KAlSi2O6 (I41/a): calculated and measured properties

Electronic dielectric constant. Experiment gives 2.27 (leucite, above 10^12 Hz). Calculations give 2.29 with r2SCAN meta-GGA.

Cohesive energy. In the lab it is 5.7718 eV per atom (leucite, 298 K, thermochemical). Calculations give 6.2 eV/atom with r2SCAN+rVV10.

Formation energy. Experiment gives -3034.2 kJ/mol, or -3.1447 eV/atom (formation enthalpy, leucite, 298 K). Calculations give -3.059 eV/atom with r2SCAN+rVV10.